{"formula": "Fe3Ru2Pt4Ni3", "sg": "P2/m, No. 10", "xc": "PET-OMat-S (machine-learned potential)", "remark": "not the ground state", "atomic volume [Å3/atom]": 13.2}
{"formula": "HgCdSeTe", "sg": "P3m1, No. 156", "xc": "PBEsol0", "atomic volume [Å3/atom]": 30.9}
{"formula": "Sc2SeTe2", "sg": "R3m", "case": "+2.4% biaxial strain in the (0001) plane, other dimensions held", "xc": "OFR2", "theoretical bandgap energy [eV]": 0.80}
{"formula": "Ti3Au2In", "sg": "P4/mmm, No. 123", "case": "at 8 GPa", "xc": "DFT-PBEsol", "remark": "doubtful", "net magnetization [μB per atom]": 0.00}
{"formula": "CsCdInCl6", "sg": "P312, No. 149", "xc": "optPBE-vdW", "arithmetic mean of the Voigt and Reuss shear moduli [GPa]": 5.95, "VRH-averaged elastic modulus E [GPa]": 16.04, "elastic modulus C11 [GPa]": 33.35, "elastic modulus C12 [GPa]": 18.49, "elastic modulus C13 [GPa]": 13.68}
{"formula": "Mg2HgS2Te", "sg": "Cmc21", "xc": "PET-OMat-S (machine-learned potential)", "arithmetic mean of the Voigt and Reuss shear moduli [GPa]": 15.50, "VRH-averaged elastic modulus E [GPa]": 41.74, "polycrystalline Poisson's ratio ν (Hill average)": 0.346, "longitudinal acoustic velocity (polycrystalline average) [km/s]": 3.845, "aggregate shear-wave velocity V_S [km/s]": 1.865, "Debye temperature from elastic wave velocities [K]": 207.0}
{"formula": "HfTiPt2Cu2In2", "sg": "I-4", "xc": "DFT-r2SCAN", "calculated density [g cm⁻³]": 11.86, "average nearest-neighbor distance ⟨d_NN⟩ [Å]": 2.689, "cell length a [Å]": 6.515, "c [Å]": 12.85, "mean Pt-site bond distance (CN = 11) [Å]": 2.862}
{"formula": "Y3PSb2", "sg": "P-3m1, No. 164", "xc": "DFT-PBEsol", "remark": "without LO-TO splitting", "highest phonon wavenumber at q = 0 (without LO–TO splitting) [1/cm]": 262}
{"formula": "SrPtSb2O6", "sg": "R3, No. 146", "xc": "PET-OMat-S (machine-learned potential)", "remark": "doubtful: it relaxed to a cell whose proportions differ from the given one's by over 8%", "lowest zone-centre optic mode frequency (negative when imaginary) [1/cm]": 27.37}
{"formula": "Pt2CuZn", "sg": "Fm-3m, No. 225", "xc": "RPA@r2SCAN", "remark": "doubtful: it includes the strain energy of another functional's geometry", "enthalpy of formation [eV/atom]": -0.42}
{"formula": "Ti5RuFe4", "sg": "P4/mmm, No. 123", "case": "+1.6% uniaxial deformation along [110]", "xc": "DFT-PBEsol", "atomic volume [Å3/atom]": 12.8}
{"formula": "Y2FeC2", "sg": "C2/m", "case": "+3% biaxial strain in the (001) plane", "xc": "PBEsol+DMFT", "largest persistent d-electron local moment in the paramagnet [Bohr magnetons]": 0.666, "max. instantaneous d moment [Bohr magnetons]": 1.838, "quasi-particle mass in units of the bare band mass": 1.759}